Calculated properties

reaction Ir(EtCp)(cod)* → Ir(EtCp)* + cod* on Ir(111) precovered with 1.2 (EtCp) per nm², 1.61 nm² cell, cod: 1,5-cyclooctadiene / harmonic transition-state theory on RPBE//rev-vdW-DF2 (remark: a lower path, on which other bonds change too, may exist; DFT didn't follow the whole path; may be too fast, as any rise to the separated fragments isn't counted) / log10 of the probability of reaction per impinging gas molecule at 300 °C, provided the layer does not block it -33.2
interstitial C atom close to the interface between Al2O3 and 4H-SiC(0001), 3.1 Å into the amorphous Al2O3 from interface 1, the Si face, (0001), of 4H-SiC against Al2O3, bonded to 1 Al + 2 O at charge +2, bonded to 4 Al at charge -4, Fermi level at the VBM of 4H-SiC, against graphite / r²SCAN (remark: one site in one model; includes a wider rearrangement of the stack; the defect moves or rebonds away from this site; not converged with the cell's size; its depth differs with its charge; not checked against measurements) / defect formation energy in charge state -4 9.69 eV
surface reaction MoO(C6H6)_ads → Mo(C6H6)_ads + O_ads on Mo(110) with 10.7 × 10¹⁴ cm⁻² of preadsorbed O, slab area 1.12 × 10⁻¹⁴ cm² per cell / harmonic transition-state theory on r²SCAN+rVV10//rev-vdW-DF2 (remark: the same calculation in rev-vdW-DF2 missed its lab check on clean surfaces' barriers; the layer rearranges into a higher form than its reference, and a lower one may exist; the layer has a lower arrangement that the search missed; the barrier may be far too high, as the path may not begin at the reactant's lowest pose; may be too fast, as any rise to the separated fragments isn't counted) / log10 of the forward rate constant in s⁻¹ at 200 °C -6.4 / log10 of the forward rate constant in s⁻¹ at 300 °C -2.9 / log10 of the forward rate constant in s⁻¹ at 400 °C -0.5
aqueous cleavage of the Sn-O bond of Sn(OH)3-OIn(OH)2(H2O) (a cluster model of an oxide of In, Ga, Zn or Sn, such as IGZO or ITO) by oxalic acid, 3 additional explicit water molecules, 1 M etchant, pathway in which the metal first binds the incoming group / ωB97M-V/SMD//B3LYP-D4 (remark: this method missed its lab check; the change with temperature is unreliable; the metal has fewer neighbors than in many solids, so may react far more easily than its film; the metal may hold too few waters; ωB97M-V's barriers on metals are below measured ones; forms with a further bridge, which can be much lower, were left out) / log10 k (Eyring, per bond, k in s⁻¹, 80 °C, 1 M etchant) 2.8
hydrogen-terminated germanium (110) with one Ge-H bond per top-layer atom, etch step (*Ge)GeF3 + H2O(g) → *GeH + GeF3(OH)(g) (H2O breaking the last Ge-Ge back bond; once the site has reacted with 2 HF), simulation box with 1.36 nm² in-plane area / HSE06-D3(BJ)//r²SCAN+rVV10 (remark: its k-points omit Γ, so the gap may be too wide) / calculated band gap of the thin slab before the reaction step, including surface states 2.14 eV / slab HOMO energy vs. vacuum before the reaction step -5.64 eV / lowest unoccupied orbital energy of the initial slab on the absolute vacuum scale -3.50 eV
2H-AlN, substitutional Ca on the Al site paired with substitutional Zr on the Al site, charge -1, spin 1/2, about Cs symmetry, nucleus: Zr with 5 N at 2.07 to 2.73 Å, part of the defect and with the most spin / HSE06 (remark: not checked against measurements) / ⁹¹Zr quadrupole coupling constant CQ -12.9 MHz / nuclear quadrupole coupling asymmetry η 0.41
TaN (01-12) in #187, WC-type, 16.3 Å thick slab, relaxed (1×1) surface cell, cleaved between atomic layers 0.42 Å apart, opposite faces N- and Ta-terminated, Ta atom 0.77 Å below the topmost atom of the N-terminated face / r²SCAN (remark: r2SCAN probably overstates the clean faces' magnetism) / outward relaxation relative to the bulk-terminated position -0.02 Å / lateral atomic relaxation from the bulk-truncated position 0.10 Å / q_Bader 2.06 e / shortest Ta-N interatomic distance 1.917 Å / site-resolved magnetic moment 0.00 Bohr magnetons
reactant complex of the gas-phase oxidative addition Ir(acetylacetonate)(CO) + H2S → IrH(acetylacetonate)(SH)(CO), singlet; acac: acetylacetonate / ωB97X-D3(BJ) / entropy relative to the separated reactants at 298 K and 1 bar -149.8 J/(mol K) / net charge of the first reactant fragment from Hirshfeld population analysis -0.24 e
SiHCl2 adsorbed on Si-terminated tetragonal MoSi2(112) precovered with 3.6 (Cp) per nm², slab area 1.65 × 10⁻¹⁴ cm² per cell / optB88-vdW//rev-vdW-DF2 (remark: the same calculation in rev-vdW-DF2 missed its lab check on clean surfaces; the layer rearranges into a higher form than its reference, and a lower one may exist; an adsorbed state may be short-lived; the search may have missed a lower arrangement of the layer; the clean surface's cell may differ in width) / adsorption energy difference from the bare surface (positive if weaker) 0.99 eV
hydrogen-terminated silicon (110) with one Si-H bond per top-layer atom, etch step (*Si)SiF3 → *SiF + SiF2(g) (SiF2 leaving; once the site has reacted with 2 HF), simulation box with 1.25 nm² in-plane area / HSE06-D3(BJ)//r²SCAN+rVV10 with a CCSD(T) cluster correction (remark: not checked against measurements; may include the relief of strain in an etched pit) / ΔE_rxn to the adsorbed (pre-desorption) products 0.62 eV
AlNi in #221, cadmium impurity atoms dissolved, chemical potentials bounded by the elemental phases or spontaneous vacancy formation, competing compounds not considered / r²SCAN (remark: this method missed its lab check; this route is in doubt) / equilibrium Ea for Ni-vacancy-assisted diffusion from the ground-state site, Ni-rich 5.98 eV / Q (V_Al mechanism, equilibrium, Ni-rich, from the most stable site) 2.90 eV / Q (V_Ni mechanism, equilibrium, Al-rich, from the most stable site) 2.81 eV / equilibrium Ea for Al-vacancy-assisted diffusion from the ground-state site, Al-rich 3.96 eV
AlCl2/RuAl(110) with mixed Al/Ru termination / r²SCAN+rVV10//rev-vdW-DF2 (remark: the same calculation in rev-vdW-DF2 missed its lab check; the slab's lower magnetic state isn't used) / formation energy with Al(s), HCl(g) and H2(g) as reference states -4.13 eV
a free-standing (011) film of 8 cation layers cut from monoclinic (P21/c) Hf0.5Zr0.5O2, Hf and Zr in alternate planes, with 3 HF taken up on each face per 38 Å² cell / PBEsol on r²SCAN+rVV10 geometries (remark: not checked against measurements) / surface energy per unit area (mean of both faces, relative to the crystal and free HF at 0 K) -0.86 J m-2 / formation energy relative to monoclinic P21/c bulk and gas-phase HF at 0 K -253.5 meV per cation / reaction energy per HF taken up by the bare film (negative if exothermic) -1.895 eV
Sr/Mo co-doped tetragonal ZrO2 (P42/nmc) with 6.25% Sr and 6.25% Mo on the cation sites, fully relaxed Zr28Sr2Mo2O64 supercell, one special quasi-random structure / LDA (remark: the same calculation in r2SCAN+rVV10 missed its lab check) / relative energy (polar Pca2_1 phase = 0) -34.1 meV per formula unit
amorphous InGaZnO4 of low density (4.75 g/cm³), O atom (neighbours Ga at 1.84 Å (which has 4 O), In at 2.09 Å (4 O), In at 2.14 Å (5 O); 2.75 Å from the defect) at an O vacancy (charge +2; the missing O was bonded to 2 In and 1 Ga; nearest metals In at 2.1 Å, In at 2.3 Å, Ga at 2.7 Å, Ga at 3.3 Å and Ga at 3.9 Å), 1 eV broadening, energy scale calibrated to ZnO's measured peak / r²SCAN with a full core hole (remark: not checked against measurements; a learned potential made the glass) / peak absorption cross section at the oxygen K edge (1st peak out of 3) 0.84 Mb / σ_abs at O K-edge peak 2 of 3 0.85 Mb / peak absorption cross section σ_peak at the oxygen K edge (3rd peak out of 3) 0.44 Mb
antiparallel bilayer of GaSe-type GaTe sliding from AbbA BaaB to AbbA CbbC stacking, atomic planes listed from the bottom, A/B/C for anions and a/b/c for cations / rev-vdW-DF2 (remark: not checked against measurements) / a (constrained to the monolayer lattice constant aML) 4.094 Å
a shorted capacitor of wurtzite Zn0.67Mg0.33O (0001) between Cu(111) electrodes, 8 cation planes thick, ordered alloy with zigzag chains of the rarer cation, fcc Cu strained to fit the film, abrupt single-domain model / PBEsol on r²SCAN+rVV10 geometries (remark: not checked against measurements; a band edge is near the Fermi level in r2SCAN+rVV10, so carriers may spill into the film) / internal electric field along the film normal (positive along the polarization) 1.6 MV/cm
Al7BN8 in #8, substitutional Mn on the Al site, ordered-alloy cell, site 4b, N coordination number 4, mean interatomic distance to these N atoms 1.90 Å / r²SCAN with HSE06 band edges (remark: a charge may not be stable; this method missed its lab check) / most positive stable charge state 3 e
dissociation of adsorbed HCOOH into adsorbed HCOO and H on O-precovered Ru(10-15) (8.9 O atoms per nm²), slab area 1.35 × 10⁻¹⁴ cm² per cell / RPBE//rev-vdW-DF2 (remark: the layer rearranges into a higher form than its reference, and a lower one may exist; the search may have missed a lower arrangement of the layer) / activation energy from the adsorbed reactant 1.04 eV / activation energy of the reverse reaction from the separately adsorbed products 0.99 eV / TS energy shift, covered minus clean surface, gas-referenced 0.93 eV
bare Cu(111) surface, ordered monolayer of the carboxylic acid C8H8O2 (R-COOH → RCOO* + ½ H2, R = benzyl), molecules packed at 5.21 per nm², 2 to a cell / BEEF-vdW on rev-vdW-DF2 geometries (remark: not checked against measurements) / reaction energy per molecule relative to the uncoated surface and gas-phase molecules (negative = favorable) -0.03 eV / surface work function prior to functionalisation 4.99 eV
individual V atom on a free-standing 1H-MoSe2 membrane with a hole of one Mo atom and the six Se atoms bonded to it, at the site of strongest binding / r²SCAN+rVV10 / absolute out-of-plane displacement from the sheet mid-plane 0.00 Å / QB(V) 1.14 e / Hirshfeld moment on V 1.40 Bohr magnetons / net spin magnetization 1 Bohr magnetons / nearest-neighbour V–Se distance 2.51 Å / nearest-neighbour V–Mo distance 2.62 Å
Si dangling bond (backed by three O) with added F near the interface of nitrided SiO2 on Si(110), distance from interface 1 into the amorphous SiO2: 6.1 Å / HSE06 (remark: one site in one model; the site was built around H, so may be tight; a lower structure may be missing; not checked against measurements) / ΔE_pass (molecular F2 reference, EF at Si midgap, negative if exothermic) -6.14 eV / passivation reaction energy ΔEr (products minus reactants, HF source, 1/2 H2 by-product, EF at mid-gap of Si) -3.23 eV
missing gallium atom with 2 added H near the interface of amorphous Al2O3 on amorphous InGaZnO4, distance from interface 1 into the amorphous InGaZnO4: 2.2 Å / HSE06 (remark: one site in one model; this method missed its lab check) / isotropic hyperfine coupling constant A_iso of the 17O nucleus with the most spin density, charge state 0 -74.2 MHz
elementary step RhH(CO)4* + * → RhH(CO)3* + CO* on Rh(111) / harmonic transition-state theory on optB88-vdW//rev-vdW-DF2 (remark: the same calculation in rev-vdW-DF2 missed its lab check on barriers; a ligand is bound by another atom than usual; the barrier may be far too high, as the path may not begin at the reactant's lowest pose; it probably has a faster way to split) / log10 of the site-normalized backward rate constant in s⁻¹ at unit coverages, 300 °C 1.2